{"compound": "dried non-crystalline SiO2 with strained, surface-exposed Si and free OH at an areal density of 1.4 nm⁻²", "system": "C atom (bonded to H, 2 C and N; one of 2 alike) of intact adsorbed SiH3(NiPr2), adsorbate coverage of 0.69 per nm²", "method": "r2SCAN+rVV10", "remark": "one small patch, and a learned potential made the glass; the surface is metastable, as it has a lower form; at best metastable, as a reacted form is lower", "length of the C–H bond [Å]": 1.09, "bond length d(C-C) [Å]": 1.52, "length of the C–N bond [Å]": 1.54, "z − z(top heavy atom of the adsorbate-free surface) [Å]": 0.8}
{"compound": "bare Ru(0001)", "system": "C atom (in C2H5; bonded to 2 H and C, and to 3 Ru of the surface) of reacted GaEt3 (split into C2H5Ga (on Ru) and 2 × C2H5 (on Ru)), coverage 0.99 per nm²", "method": "r2SCAN+rVV10", "remark": "other products may be lower", "length of the C–H bond [Å]": 1.15, "bond length d(C-C) [Å]": 1.54, "shortest C–Ru bond length to the surface [Å]": 2.18, "maximum bond length r_max(C–Ru_surf) [Å]": 2.39, "z − z(top heavy atom of the adsorbate-free surface) [Å]": 1.7}
{"compound": "clean α-Al2O3(0001) slab", "system": "C atom (in C3H9Si; bonded to 3 H and Si; C-Si 1.85 Å; one of 2 alike) of the adsorbed product of the step SiMe3Cl → SiMe3* + Cl*, adsorbate coverage of 0.73 per nm²", "method": "r2SCAN+rVV10", "remark": "the product may have lower forms", "length of the C–H bond [Å]": 1.09, "z − z(top heavy atom of the adsorbate-free surface) [Å]": 2.5}
{"compound": "Si(100)-(2×1) with every dimer capped by one OH and one H, the OH groups aligned on one side of the row", "system": "C atom (in a molecule with no bond to the surface; bonded to H, O and 2 C) of intact adsorbed iPrOH, adsorbate coverage of 0.85 per nm²", "method": "r2SCAN+rVV10", "length of the C–H bond [Å]": 1.10, "length of the C–O bond [Å]": 1.44, "shortest C–C bond [Å]": 1.51, "longest C–C bond length [Å]": 1.52, "z − z(top heavy atom of the adsorbate-free surface) [Å]": 1.6}
{"compound": "bare m-HfO2(001) surface", "system": "C atom (in C2H6Al; bonded to 3 H and Al) of reacted AlMe3 (split into C2H6Al (on Hf and O) and CH3 (on Hf)), adsorbate coverage of 0.95 per nm²", "method": "r2SCAN+rVV10", "remark": "the surface is metastable, as it has a lower form; other products may be lower", "length of the C–H bond [Å]": 1.09, "length of the C–Al bond [Å]": 1.94, "z − z(top heavy atom of the adsorbate-free surface) [Å]": 3.0}
{"compound": "Mo(110)-(2×1)-O (θ = 1/2, 3-fold hollow sites)", "system": "C atom (bonded to H, 2 C and Ru; one of 6 alike) of intact adsorbed (benzene)(1,3-cyclohexadiene)ruthenium, adsorbate coverage of 0.89 per nm²", "method": "r2SCAN+rVV10", "remark": "partly dissociated, with a bond stretched by over 18%; at best metastable, as a reacted form is lower", "length of the C–H bond [Å]": 1.08, "bond length d(C-C) [Å]": 1.42, "length of the C–Ru bond [Å]": 2.17, "z − z(top heavy atom of the adsorbate-free surface) [Å]": 2.1}